the tetragonal PdTl2 (101) surface (I4/mcm) (10.9 Å thick) was studied in hybrid DFT (HSE06) (remark: doubtful: it includes the strain energy of another functional's geometry), where its surface energy σ equals 0.50 J/m2.
Within DFT (PBEsol), the tetragonal Co2CuNi (100) surface (I-4m2) (3.5 Å thick) is found to have a surface energy σ of 2.46 J/m2.
Within hybrid DFT (HSE06), the tetragonal GaNb4Sb2 (101) surface (I4/mcm) (6.7 Å thick) (remark: doubtful: it includes the strain energy of another functional's geometry) is found to have a surface energy σ of 1.89 J/m2.
the monoclinic IrNb (001) surface (P21/m) (19.5 Å thick) was studied in hybrid DFT (HSE06) (remark: doubtful: it includes the strain energy of another functional's geometry), where its surface energy σ equals 2.40 J/m2.
Within hybrid DFT (HSE06), the monoclinic Pd8Pt2Sn (001) surface (C2/m) (11.9 Å thick) (remark: doubtful: it includes the strain energy of another functional's geometry) is found to have a surface energy σ of 1.86 J/m2.
Within DFT (PBEsol), the cubic AgLaYZn (110) surface (F-43m) (10.3 Å thick) is found to have a surface energy σ of 0.95 J/m2.
Within PET-OMAD-S (machine-learned potential), the (110) surface of La8Ag2Al (C2/m) (9.8 Å film) is found to have a surface energy σ of 0.76 J/m2.
Within SG4, the orthorhombic Br3CdTl (001) surface (Pnma) (15.2 Å thick) (remark: doubtful: it includes the strain energy of another functional's geometry) is found to have a surface energy σ of 0.05 J/m2.
Within DFT (r2SCAN), the tetragonal Au2EuGe2 (100) surface (I4/mmm) (8.8 Å thick) (remark: doubtful: it includes the strain energy of another functional's geometry) is found to have a surface energy σ of 0.90 J/m2.
the cubic IrMnNbRu (110) surface (F-43m) (4.4 Å thick) was studied in PBEsol+SOC, where its surface energy σ equals 2.40 J/m2.
the tetragonal PbTe3 (100) surface (P4/nmm) (11.2 Å thick) was studied in DFT (PBEsol), where its surface energy σ equals 0.35 J/m2.
the orthorhombic Co6TaTi5 (010) surface (Cmmm) (12.5 Å thick) was studied in DFT (PBEsol), where its surface energy σ equals 2.00 J/m2.
The (111) surface of L12 Fe3Ni (Pm-3m) (4.0 Å film) was studied in DFT (r2SCAN) (remark: doubtful: it includes the strain energy of another functional's geometry), where its surface energy σ equals 2.16 J/m2.
The (10-11) surface of Cr8Ru5 (R-3m) (3.9 Å film) was studied in mBEEF (remark: doubtful: it includes the strain energy of another functional's geometry), where its surface energy σ equals 2.86 J/m2.
Within HSE12s, the tetragonal BaMg (110) surface (P4/mmm) (12.2 Å thick) (remark: doubtful: it includes the strain energy of another functional's geometry) is found to have a surface energy σ of 0.42 J/m2.
The (10-10) surface of Ta2Co3Sn (P63/mmc) (12.9 Å film) was studied in DFT (r2SCAN), where its surface energy σ equals 2.93 J/m2.
The (100) surface of ZrMoO4 (Cmmm) (6.7 Å film) was studied in hybrid DFT (HSE06) (remark: doubtful: it includes the strain energy of another functional's geometry), where its surface energy σ equals 0.82 J/m2.
The (110) surface of Bi3Te2Se2 (C2/m) (12.5 Å film) was studied in DFT (r2SCAN), where its surface energy σ equals 0.27 J/m2.
Within HSE12s, the trigonal BiInSn (11-20) surface (P3m1) (5.1 Å thick) (remark: doubtful: it includes the strain energy of another functional's geometry) is found to have a surface energy σ of 0.29 J/m2.
Within DFT (PBEsol), the rhombohedral B2Ga2InP5 (11-20) surface (R3m) (3.6 Å thick) is found to have a surface energy σ of 0.43 J/m2.
Within PET-OMat-S+D3(BJ) (machine-learned potential), the monoclinic AlN6Sc4Y (100) surface (C2/m) (14.2 Å thick) (remark: doubtful: the cell's symmetry or starting geometry may have kept it from a lower structure) is found to have a surface energy σ of 3.14 J/m2.
the rhombohedral IrRbTe2 (11-20) surface (R-3m) (6.2 Å thick) was studied in DFT (r2SCAN), where its surface energy σ equals 0.58 J/m2.
the monoclinic AlCoCu2 (010) surface (C2/m) (8.1 Å thick) was studied in r2SCAN+rVV10 (remark: doubtful: it includes the strain energy of another functional's geometry), where its surface energy σ equals 2.25 J/m2.
Within r2SCAN+rVV10+SOC, the (10-10) surface of Ba2MgSn6 (P-3m1) (12.0 Å film) (remark: doubtful: it includes the strain energy of another functional's geometry) is found to have a surface energy σ of 0.55 J/m2.